Crystal  Symmetry  System  Method  Remark  Result
gas-phase reaction CH3NNH → CH3 + NHN  -  -  ωB97M(2)//PBE0-D3(BJ)  -  reaction enthalpy at 298 K 219.1 kJ/mol
2H-WS2 (P63/mmc) with 6.25% of the S atoms replaced by Cl (2.3×10²¹ cm⁻³)  -  periodically doped layered bulk, dopants neutral, r2SCAN+rVV10 cell kept as before doping  r2SCAN+rVV10  not checked against measurements; rough, as the carriers share unlike valleys  ⟨Δa/a⟩ expected on full cell relaxation -0.024 %; eigenstrain along the c axis 0.024 %; strain normal to the c axis if the cell were allowed to relax -0.048 %; lattice strain Δa/a0 normalised by the number of dopant atoms per unit volume -0.10 Å3; theoretical ΔEg from dopant-induced strain only 0.002 eV
gaseous RhH(CO)3  -  name: tricarbonylhydridorhodium  ωB97X-D3(BJ)  -  interatomic distance d(Rh-H) 1.609 Å; distance from the Rh centre to the nearest ligand C atom 1.923 Å; largest Rh–C separation between centre and ligand 1.948 Å; min ∠C-Rh-C 99 °; maximum C–Rh–C valence angle 162 °; smallest C–Rh–H bond angle 81 °
α-quartz SiO2  P3221  Cd on Si's site, charge -2, atom: O with 1 Si at 1.56 Å and 1 Cd at 2.12 Å, 2.1 Å from the defect  HSE06 ΔSCF on r2SCAN geometries  such values missed their lab check  O 1s core-level shift relative to the perfect crystal -4.37 eV
cubic IrAl  Pm-3m  slip by 1/2[1-11] on the (110) plane, εzz = +3% (z ∥ plane normal), enthalpy at the corresponding fixed σzz  RPBE on r2SCAN geometries  not checked against measurements; the energy rises all the way to the end  γus (normal relaxation only) 779 mJ/m²
rhombohedral SrSn3  R-3m  at the r2SCAN equilibrium geometry  LAK + Boltzmann transport with a constant mean free path  the same calculation in r2SCAN missed its lab check  effective carrier density derived from the magnitude of the averaged Hall coefficient at 295 K 0.839 ×10²² cm⁻³; 295 K Hall mobility per nm of MFP 2.66 cm²/(V s)
transition state for the gas-phase silylation reaction Ga(CH3)3 + SiH4 → Ga(SiH3)(CH3)2 + CH4  -  reaction path with spin multiplicity 1  ωB97X-D3(BJ)  -  absolute frequency of the imaginary mode 1395 cm-1; d(Ga–H) of the additional bond between the reactants 1.67 Å; MBO(Ga–H) for the additional bond between reactants 1 and 2 0.28; net Hirshfeld charge on the first reactant moiety 0.03 e
pristine anatase TiO2(101)  -  ordered monolayer of the thiol C18H38S (R-SH → RS* + H*, R = octadecyl, H* on a surface anion), packing density 3.45 molecules/nm², 2 per supercell  r2SCAN+rVV10 on rev-vdW-DF2 geometries  this kind of calculation missed its lab check; such changes were mostly too negative; protons moved, so the layer isn't quite the equation's product  surface-dipole contribution to the work function change on coating (vacuum-level step, no band bending) -1.74 eV
HfSiO4  I41/amd  Sb on Si's site  DFT (r2SCAN)  this charge state isn't settled  dNN(Sb–O) at q = -3 2.01 Å; distance of the Sb atom from the lattice site, charge -3 0.89 Å
amorphous InGaZnO4 of low density (5.53 g/cm³)  -  Ga atom (bonded to 5 O; 2.92 Å from the defect) at an O vacancy holding one H (charge +1; as H on metal; the missing O was bonded to 1 In and 2 Zn; nearest metals Zn at 1.5 Å, Zn at 1.6 Å, In at 2.5 Å, Ga at 2.9 Å and Zn at 3.4 Å)  DFT (r2SCAN)  not checked against measurements; a learned potential made the glass; without the cell's charged background, about 0.2 eV higher per unit of positive charge; with the core hole its sign may differ  Ga 1s binding energy shift in the initial-state approximation, relative to the Ga mean in the pristine film 0.33 eV; Ga 1s binding energy shift without final-state effects, relative to the same atom in the absence of the defect -0.11 eV
a-Si3N4 with 4.3 NH2/nm² and 4.3 NH/nm²  -  reaction N-H* + MoCl5 → N-MoCl4* + HCl at a full inhibitor layer of benzenethiol (bound by PhSH + NH2* → C6H5S* + NH3; 3.4 per nm²), surface cell area 1.16 nm²  rev-vdW-DF2//r2SCAN+rVV10  not checked against measurements; its edge-sharing tetrahedra may be unusually reactive; one patch of a glass that a learned potential made; the slab has a lower form  transition-state energy referenced to the reactants at infinite separation 2.01 eV; activation barrier from the adsorbed state 2.55 eV; change in transition-state energy due to the inhibitor (inhibited − uninhibited, most favorable site on each) 2.85 eV; reaction energy with the products still adsorbed, referenced to the separated reactants 1.80 eV; E(separated products) − E(separated reactants) 1.34 eV
B migration at Pt(111) (toward the bulk)  -  2.1 B atoms/nm², from the lowest-energy site within 2.15 Å below the surface to the lowest-energy site at a depth of 2.15–4.3 Å  RPBE on rescaled rev-vdW-DF2 geometries  not checked against measurements  overall activation barrier Ea (not ZPE-corrected) 1.90 eV
gas-phase reaction HfCl3(OCH2CF3) → HfCl3 + OCH2CF3  -  -  CCSD(T)//PBE0-D3(BJ)  not checked against measurements  reaction enthalpy for bond cleavage at 298 K 526.5 kJ/mol
gaseous FeBr2(CO)4  -  name: dibromotetracarbonyliron  ωB97X-D3(BJ)  -  zero-point energy correction 0.994 eV
charge-compensated Sc-doped tetragonal HfO2 (P42/nmc) with Sc on 6.25% of cation sites and vacancies on 1.56% of O sites  -  in-plane cell vectors of the polar phase's (111) plane scaled by +2% biaxial strain, own orientation of lowest energy, one special quasi-random Hf30Sc2O63 cell  DFT (r2SCAN)  not checked against measurements; the tetragonal cell is distorted, and is tetragonal only on average  theoretical band gap (counting any defect levels) 4.5 eV
bixbyite indium(III) oxide  -  diffusion of indium-site magnesium via indium vacancies, path: the lowest for long-range travel, charge -4  DFT (r2SCAN)  the pair may not be bound; a rival form or path lies close; not checked against measurements  energy barrier to migration with the cell volume changed hydrostatically by -1.5% 2.043 eV; energy barrier to migration with the cell volume changed hydrostatically by +1.5% 1.955 eV; Em at -2% biaxial (001) in-plane strain, most favourable orientation 1.779 eV; Em at +2% biaxial (001) in-plane strain, most favourable orientation 1.769 eV; migration energy at -1% strain under uniaxial stress along [110], most favorable orientation 1.960 eV; migration energy at +1% strain under uniaxial stress along [110], most favorable orientation 1.953 eV
gaseous Al(iBu)3  -  name: triisobutylaluminium (TIBA)  ωB97M-V without VV10//ωB97X-D3(BJ)  not checked against measurements  average static electronic dipole polarizability 26.3 Å3
orthorhombic Ba2MgIr4Ge4  Cmcm  r2SCAN-relaxed structure, b < a < c  hybrid DFT (HSE06)  -  Sharvin conductance per unit area through the (111) plane 0.190 ×10¹⁵ S/m²
aluminum nitride (AlN)  -  Si(N), net charge -1 e  r2SCAN + T-matrix  not checked against measurements; the defect's scattering is probably a little low; a weak resonance can come from the cell's size; the change in the bonds probably reaches beyond the atoms calculated  resonance frequency for phonon scattering 4.9 THz
F dopant at the O site of amorphous In-Ga-O with cation ratio In:Ga = 2:1  -  O site with Ga–O = 1.90 Å and In–O = 2.14, 2.20, 2.43 Å before defect formation  HSE06 (relaxed in HSE06)  a learned potential made the glass; not checked against measurements; one site in one model; includes a lasting rearrangement of the glass  transition level (1−/1+) below Ec -1.72 eV
clean (-111) face of ZrO2 in the monoclinic phase  -  O atom (bonded to H and C, and to Zr of the surface; donating an H bond to O) of intact adsorbed hexafluoroacetylacetone (enol), adsorbate coverage of 0.75 per nm²  HSE06 ΔSCF on r2SCAN+rVV10 geometries  not checked against measurements; at best metastable, as a reacted form is lower  core-level O 1s binding-energy shift (relative to O bonded to H and C in gaseous Hhfac) -1.98 eV
the gas-phase dissociative ionization e⁻ + PMe2(SMe) → PMe(SMe)⁺ + CH3 + 2 e⁻  -  -  PBE0-D3(BJ)//ωB97X-D3(BJ)  not checked against measurements  thermochemical threshold at 0 K 9.96 eV
amorphous HfO2 with 6.7 OH per nm²  -  tricarbonyl(trimethylenemethane)ruthenium adsorbed on a full inhibitor layer of acetic acid (bound by AcOH + OH* → C2H3O2* + H2O; 6.7 per nm²), 1.19 nm² cell  r2SCAN+rVV10  one patch of a glass that a learned potential made  closest H···O contact, H of the molecule to O of an inhibitor 2.41 Å; height of the precursor Ru atom above the topmost heavy atom of the undisturbed layer 1.5 Å; net Bader charge on the adsorbed molecule -0.01 e
amorphous indium gallium zinc oxide with an atomic ratio of In:Ga:Zn = 1:1:2  -  O atom (bonded to 3 In and 1 Zn; 2.49 Å from the defect) at an O vacancy holding one H (charge -1; as H on metal; the missing O was bonded to 1 Ga and 2 Zn; nearest metals Zn at 1.6 Å, Zn at 1.9 Å, Ga at 2.0 Å, Zn at 2.9 Å and Ga at 3.3 Å)  LAK on r2SCAN geometries  such values missed their lab check; a learned potential made the glass; it may ionize in a larger cell; metals trap two of the electrons, and in HSE06 such forms are almost never as stable as charge +1  NQCC C_Q for ¹⁷O 3.98 MHz
amorphous indium gallium zinc oxide with an atomic ratio of In:Ga:Zn = 3:1:2  -  O atom (bonded to 1 In, 1 Ga and 1 Zn at 1.87 to 2.13 Å), no defects, quench #5  HSE06 on r2SCAN geometries  such values missed their lab check; a learned potential made the glass  NQCC C_Q for ¹⁷O 3.67 MHz
single Ni atom on freestanding pristine monolayer WS2 in the 1H phase  -  -  HSE06+rVV10 on r2SCAN+rVV10 geometries  not checked against measurements  cross-layer diffusion barrier starting at the landing site 3.84 eV
Ge(OH)3-OGe(OH)3 cluster model of GeO2 in the second intermediate state of germanium–oxygen bond scission by HF2⁻ in water  -  3 further explicit waters, etchant at 1 mol/L, associative path; at this point: adduct  B3LYP-D4/C-PCM  -  distance between the central Ge and the leaving O 1.974 Å; Ge-F bond length (entering group) 1.848 Å; entering group–reaction centre–leaving group bond angle 179 °
bare tetragonal W2N(001), of the β-Mo2N type  -  reaction aniline → NHPh* + H* (by N-H scission, on the surface's metal atoms), surface cell area 1.46 nm²  rev-vdW-DF2//r2SCAN+rVV10  not checked against measurements; its electronic state is in doubt; the slab has a lower form  reaction energy with the products still adsorbed, referenced to the separated reactants -3.39 eV
indium(III) phosphide (InP)  -  O(P), neutral charge state, 1 unpaired electron, defect concentration 1 × 10²⁰ cm⁻³  PBEsol (partly with r2SCAN force constants) + T-matrix and Boltzmann transport  the same calculation in r2SCAN missed its lab check; leaves out scattering by the defect's spin or reorientation  phonon thermal conductivity kph at 300 K for a Casimir length of 20 nm 4.09 W/m-K; phonon thermal conductivity kph at 300 K for a Casimir length of 100 nm 9.79 W/m-K; phonon thermal conductivity kph at 300 K for a Casimir length of 1000 nm 21.7 W/m-K
interstitial H atom close to the interface of HfO2/SiO2 with Si0.5Ge0.5(001) pseudomorphically strained to Si  -  0.3 Å into the Si0.5Ge0.5 from interface 1, the upper (001) face of Si0.5Ge0.5 against SiO2, bonded to 1 Ge + 1 Si at charge +1, bonded to 1 Si at charge -1  hybrid DFT (HSE06)  one site in one model; this method missed its lab check  thermodynamic charge-state transition energy (+1/-1) from the valence band top of Si0.5Ge0.5 0.32 eV; (+1/-1) charge transition level below the CBM of Si0.5Ge0.5 0.42 eV; thermodynamic transition level ε(+1/-1) relative to the valence band maximum of amorphous SiO2 4.81 eV; separation between the amorphous SiO2 conduction-band edge and the +1/-1 trap level, EC − Et 2.66 eV; thermodynamic transition level ε(+1/-1) relative to the valence band maximum of amorphous HfO2 4.03 eV; separation between the amorphous HfO2 conduction-band edge and the +1/-1 trap level, EC − Et 1.53 eV
gas-phase dissociation SnCl3(OSiMe3)⁺ → SnCl3 + OSiMe3⁺ (rearranged)  -  -  ωB97M-V//ωB97X-D3(BJ)  not checked against measurements  dissociation energy D_0 0.50 eV
one nitrogen atom introduced into the amorphous Ta4N5 structure  -  in one cell, at the most stable site, with nearby atoms Ta 1.98, Ta 2.04, Ta 2.26, Ta 2.27, Ta 2.33 Å away, without zero-point energy  DFT (r2SCAN)  not checked against measurements; a learned potential made the glass  solution energy per atom at the most stable site relative to N2 gas -1.88 eV